| Formula | Space group | Functional | Result | experiment |
|---|---|---|---|---|
| BiCoTh | F$\bar{4}$3m | r2SCAN shifted to the HSE06 gap | refractive index at long wavelengths 4.34; electronic permittivity 18.8; refractive index at 589 nm 4.77; onset of direct absorption at 1 per μm 1.72 eV; calculated onset above band gap 0.63 eV; onset of direct absorption at 10 per μm 1.79 eV | - |
| KMnCl2F | P4/mmm | r2SCAN+U | energy above hull 11 meV/atom; density 2.82 g/cm³ | - |
| lead zirconate | Pnma | r²SCAN | shear modulus 70.8 GPa; Young's modulus 186 GPa; Poisson ratio 0.31; density 8.15 g/cm³; hydrostatic bulk modulus 164 GPa; universal anisotropy index 0.13 | PbZrO3 (Pbam): density = 8.3 g/cm³, bulk modulus = 102 GPa |
| Ga$_3$RuBa | Pm$\bar{3}$m | r²SCAN | mean Bader basin volume (Ba) 27.3 Å³; mean Bader basin volume (Ru) 21.9 Å³; mean Bader basin volume (Ga) 21.2 Å³ | - |
| SnZnRb$_2$Cl$_6$ | P1 | r2SCAN+rVV10 | formation energy -1.73 eV/atom | - |
| ZnSeF | C2 | r²SCAN | mean Bader charge (Zn) 1.12 e; mean Bader charge (Se) -0.35 e; mean Bader charge (F) -0.77 e | - |
| Ag3PbBr2F6 | C2/m | HSE | sizes of the largest moments within atomic spheres (Ag) 0.33 μB; sizes of the largest moments within atomic spheres (Br) 0.14 μB | - |
| AuAg$_2$Pd$_3$ | P2$_1$/m | r²SCAN | mean Bader basin volume (Pd) 16.0 Å³; mean Bader basin volume (Ag) 15.2 Å³; mean Bader basin volume (Au) 18.1 Å³ | - |
| ordered Rb$_{0.5}$K$_{2.5}$As | P3m1 | r2SCAN+rVV10 shifted to the HSE06 gap | calculated onset above band gap 0.20 eV; onset of direct absorption at 10 per μm 1.84 eV; direct absorption at 589 nm 22 per μm; efficiency of an ideal solar cell 0.5 μm thick by direct absorption 19.0 % | - |
| AlSrSi | P$\bar{6}$m2 | r²SCAN | field gradient Vzz (Sr) 1.24 ×10²¹ V/m²; field gradient's asymmetry (Sr) 0.00; quadrupole coupling size (Sr) 9.14 MHz; highest NQR line (Sr) 1.52 MHz; field gradient Vzz (Al) 0.65 ×10²¹ V/m²; field gradient's asymmetry (Al) 0.00 | - |
| BiSnBa$_2$Sb | Pmmn | r2SCAN+rVV10 | states at the Fermi level 0.40 per eV per atom | - |
| Y$_4$Ge$_2$N | I4/mmm | r²SCAN | resistivity times mean free path along worst axis 25.4 ×10⁻¹⁶ Ω m² | - |